Calculated properties

TASK run on an O vacancy near the interface of SiO2 on relaxed Si0.5Ge0.5(001), 0.0 Å into the amorphous SiO2 from interface 1 (remark: one site in one model; one charge is only metastable; the same calculation in HSE06 missed its lab check) finished: trap energy E_T − E_V for the 0/-1 transition, with respect to the Si0.5Ge0.5 valence band = 3.55 eV, trap energy E_T − E_V for the 0/-2 transition, with respect to the Si0.5Ge0.5 valence band = 2.40 eV, trap energy E_T − E_V for the -1/-2 transition, with respect to the Si0.5Ge0.5 valence band = 1.25 eV
CCSD(T)//ωB97X-D3(BJ) run on the gas-phase dissociation FeCp(OH) → FeCp + OH (remark: not checked against measurements; a ground state's spin is unsure) finished: 0 K bond dissociation energy = 4.57 eV
HSE06 on r²SCAN geometries run on amorphous In-Zn oxide (In:Zn = 1:5), O atom (bonded to 1 In and 3 Zn; 2.62 Å from the defect) at interstitial H (charge -1; as H on metal; nearest metals In at 1.8 Å, Zn at 1.8 Å, Zn at 2.8 Å, Zn at 2.9 Å and Zn at 3.0 Å) (remark: such values missed their lab check; a learned potential made the glass; usually not the lowest form at this charge) finished: oxygen-17 quadrupolar coupling C_Q = 1.56 MHz
HSE06 at r²SCAN's lattice run on hafnium(IV) oxide [Pca2_1], C incorporated on the O sublattice adjacent to Sc incorporated on the Hf sublattice, charge +3, at a 3-fold site of O, C1 symmetry, local vibrational mode: the 2nd highest of 3, an asymmetric O-C-O stretch (remark: its lab check passed, but had no case like this) finished: harmonic vibrational wavenumber = 1245 1/cm
HSE06 ΔSCF run on amorphous ZrO2 on amorphous Al2O3, Al atom (bonded to 4 O at 1.72 to 2.08 Å; 1.8 Å from the defect's centre; 1.6 Å into the amorphous Al2O3 from the interface) at an O vacancy (charge 0; 2.0 Å into the amorphous Al2O3 from the interface) in a stack (remark: atoms' shifts narrowly missed their lab check; one small model of the interface; the frozen core made Al's shifts 12% off in test molecules) finished: Al 2p binding energy shift relative to the average inside the defect-free amorphous Al2O3 = -1.16 eV
r²SCAN molecular dynamics run on Cl-terminated Si(100)-(2×1) (one Cl per dimer atom), one impact of a neutral 25 eV Cl atom, impinging normally, impact parameters 1.91 Å (Si, 1.2 Å below the top) and 0.14 Å (Si, 2.5 Å below the top), slab 0 K (remark: the slab is thin for this impact; one trajectory, not a mean) finished: final E_k(remaining atoms) at t = 563 fs = 3.25 eV, final ΔE_pot (t = 563 fs) = 7.46 eV, heat carried away to the surrounding material via damping during the entire 563 fs simulation = 14.13 eV
r²SCAN on HSE06 geometries run on 4H-SiC [P63mc], interstitial Pt, 4H polytype, charge -1, spin 1/2, about C1 symmetry, nucleus: Si with 4 C at 1.84 to 1.89 Å, 2.98 Å from the atom with the most spin finished: Voronoi atomic spin population ρ = 0.014 electrons
r²SCAN on HSE06 geometries run on alpha-aluminum(III) oxide, Be incorporated on the Al sublattice, charge +1, spin 1, about C1 symmetry, nucleus: O with 4 Al at 1.87 to 2.03 Å, 2.48 Å from the atom with the most spin (remark: in a test radical the isotropic part was over 25% off the all-electron value) finished: isotropic ¹⁷O hyperfine constant A_iso = -11.5 MHz, electron–nuclear dipolar coupling constant T for ¹⁷O (A∥ = A_iso + 2T) = -12.2 MHz
DFT (r2SCAN) run on lanthanum-doped ZrO2, antipolar orthorhombic phase (Pbca), 6.25% of cation sites doped, 1.56% of oxygen sites vacant as compensation, epitaxial constraint: polar phase (111), biaxial strain -3%, orientation of lowest energy for this phase, 1 SQS, Zr30La2O63 (remark: not checked against measurements) finished: energy relative to the polar orthorhombic Pca2_1 film = 5.4 meV per formula unit
transition-state theory on r²SCAN+rVV10 run on a single Ta adatom on Ir(111) under 1.5% of biaxial compression (remark: not checked against measurements) finished: hopping rate per path in the easiest direction at 25 °C = 1500 s⁻¹, hopping rate per path in the easiest direction at 100 °C = 110000 s⁻¹, hopping rate per path in the easiest direction at 250 °C = 1.4e+07 s⁻¹, hopping rate per path in the easiest direction at 400 °C = 2.1e+08 s⁻¹
binary-encounter-Bethe (BEB) theory on G0W0 levels//ωB97X-D3(BJ) run on gaseous TiCl3(OAc), name: (acetato)trichlorotitanium (remark: not checked against measurements) finished: total electron ionization (EI) cross-section maximum = 20.8 Å², incident electron energy at maximum ionization cross section = 78 eV
PBE0-D3(BJ)/SMD//B3LYP-D4 run on the aqueous cleavage of the Si-Ge bond of SiF3-Ge(GeH3)3 (a cluster model of SiGe) by OH⁻, 3 further explicit waters, etchant at 1 mol/L, associative path (remark: this method missed its lab check) finished: free energy of the fourth intermediate referenced to the isolated reactants, bond broken with a new group on the centre, T = 25 °C = -45.4 kJ mol⁻¹, ΔG of the product complex vs. separated reactants (25 °C) = -127.8 kJ mol⁻¹